Simulation summary

With harmonic transition-state theory on RPBE//rev-vdW-DF2, we obtain for the reaction Ir(cyclo[CH2CHCHCHCHCH])(EtCp)* → Ir(EtCp)* + cyclo[CH2CHCHCHCHCH]* on Ir(100) (remark: an adsorbate's ring lies on the surface, and has nearly left its metal) a log10(k$_{f}$/s⁻¹) at 200 °C of 3.2, a log10(k$_{f}$/s⁻¹) at 300 °C of 4.9 and a log10(k$_{f}$/s⁻¹) at 400 °C of 6.1.
With harmonic transition-state theory on RPBE//rev-vdW-DF2, we obtain for the reaction Rh(cyclo[CH2CH2CHCHCH2CHCHCH])(Cp)* → Rh(Cp)* + cyclo[CH2CH2CHCHCH2CHCHCH]* on Rh(100) (remark: an adsorbate's ring lies on the surface, and has nearly left its metal; close to its periodic image, so may depend on the cell's size; DFT didn't follow the whole path; an earlier saddle may be higher) a log10(k$_{f}$/s⁻¹) at 200 °C of 4.2, a log10(k$_{f}$/s⁻¹) at 300 °C of 5.6 and a log10(k$_{f}$/s⁻¹) at 400 °C of 6.6.
With harmonic transition-state theory on r²SCAN+rVV10//rev-vdW-DF2, we obtain for the conversion of adsorbed Ru(acac)2(CO)$_{2}$ into adsorbed Ru(CH$_{3}$C(O)CHC(CH$_{2}$)O)(acac)(CO)$_{2}$ plus adsorbed H on Ru(10$\bar{1}$5) covered beforehand with 5.9 Si per nm² (1.69 nm² cell, acac: acetylacetonate) (remark: the same calculation in rev-vdW-DF2 missed its lab check on clean surfaces' barriers; may be too fast, as any rise to the separated fragments isn't counted) a log10(k$_{f}$/s⁻¹) at 200 °C of 9.1, a log10(k$_{f}$/s⁻¹) at 300 °C of 9.6, a log10(k$_{f}$/s⁻¹) at 400 °C of 9.9 and a log10 of the reactive sticking coefficient at 300 °C of 0.0.
Calculations on the surface step SiH$_{3}$OC(CH$_{3}$)(CHC(CH$_{3}$)(O))* → H* + SiH$_{2}$OC(CH$_{3}$)(CHC(CH$_{3}$)(O))* on Ni/Si-terminated NiSi (010) (cell setting b < a < c) with harmonic transition-state theory on r²SCAN+rVV10//rev-vdW-DF2 (remark: the same calculation in rev-vdW-DF2 missed its lab check on barriers; a lower, chelated state may have been missed; the barrier may be too low, as DFT didn't follow the whole path) yield a log10(k$_{f}$/s⁻¹) at 200 °C of 11.4, a log10(k$_{f}$/s⁻¹) at 300 °C of 11.7 and a log10(k$_{f}$/s⁻¹) at 400 °C of 11.9.